DFT results

With PBEsol, we obtain for Heusler VNi2Sn a density of states within about 0.2 eV of the Fermi level of 1.179 states/eV per atom, a mean Fermi velocity of 1.975 10⁵ m/s, a spin polarisation near the Fermi level of 50.33 %, an elastic constant C11 of 185.0 GPa, an elastic constant C12 of 185.0 GPa and an elastic constant C44 of 68.34 GPa. With r²SCAN, we obtain for ordered Ge2.5Sn0.5N4 in Pm (+1% equibiaxial strain in (100)) an electron effective mass of 0.22 electron masses.